DFT-r2SCAN predicts that Pd_Ru in SrRu2GeP [I4mm, No. 107] (1 of 10 replaced) has a DOS within ~0.4 eV of E_F of 0.358 states/eV per atom. DFT-HSE06 predicts that neutral V_C in Ti3Hf2C2N3 [R-3m, No. 166] (40-atom host supercell) has a DOS within ~0.4 eV of E_F of 0.269 states/eV per atom. HSE03 predicts that VPt2Pd [P4/mmm] has a DOS within ~0.4 eV of E_F of 0.577 states/eV per atom, a DOS spin polarization near E_F of 24.83 % and a maximum site-projected spin moment of 1.952 μ_B. HISS predicts that Si_P in In3PSb2 [P-3m1, No. 164] (1 of 4 replaced) has a DOS within ~0.4 eV of E_F of 0.393 states/eV per atom. HSEsol predicts that neutral V_Sc in ScHf2ZrN4 [P2/m, No. 10] (32-atom host supercell) has a DOS within ~0.4 eV of E_F of 0.209 states/eV per atom. DFT-HSE06 predicts that neutral V_Hf in ScHfPt4In2 [P-6m2, No. 187] (32-atom host supercell) has a DOS within ~0.4 eV of E_F of 0.426 states/eV per atom. DFT-r2SCAN predicts that Ir_Pt in HfPtGe [P31m, No. 157] (1 of 9 replaced) (remark: doubtful: the cells may differ in a second way, such as a distortion that only some of them made, so their differences needn't come from the stated change) has a DOS within ~0.4 eV of E_F of 0.336 states/eV per atom. DFT-PBEsol predicts that Rh2Sb [Pnma] has a DOS within ~0.4 eV of E_F of 0.650 states/eV per atom.